Simulation summary

tetragonal AlRu₂Mo (P4/mmm, no. 123) | DFT-PBEsol | E_form -0.35 eV per atom
tetragonal Mo₄Sc₃ (I4/mmm, no. 139) | MACE-MPA-0 (machine-learned potential) | E_form 0.00 eV per atom
monoclinic Pd₂Ba₂Se₃S (Pm, no. 6) | DFT-r2SCAN | E_form -1.38 eV per atom
tetragonal IrTaSr (P4/nmm, no. 129) | DFT-r2SCAN | E_form -0.45 eV per atom
Sn2AsTe (R3m) | DFT-PBEsol | E_form -0.13 eV per atom
ZrPtGe (P63mc) | DFT-r2SCAN | E_form -1.04 eV per atom
hexagonal Al₂Ag₃Sr (P6/mmm, no. 191) | SCAN (remark: doubtful: it includes the strain energy of another functional's geometry) | E_form -0.31 eV per atom
cubic Au₂CaBa (Fm-3m, no. 225) | DFT (LDA) | E_form -0.70 eV per atom
orthorhombic PtPdZr₂Ge₂ (Pmc2₁, no. 26) | DFT-r2SCAN | E_form -1.02 eV per atom
orthorhombic Sr₃As₂ (tristrontium diarsenide) (Immm, no. 71) | r²SCAN+rVV10 | E_form -1.23 eV per atom [lab value: Sr3As2 (phase not stated): formation enthalpy -147.3 kcal/mol (298 K)]
Ti4TaRu3Cu2 (R3m) | PET-OMAD-S (machine-learned potential) | E_form -0.36 eV per atom
tetragonal CsCuBr₃ (cesium tribromocuprate(II)) (I4/mmm, no. 139) | r²SCAN+SOC (remark: doubtful: it includes the strain energy of another functional's geometry) | E_form -1.22 eV per atom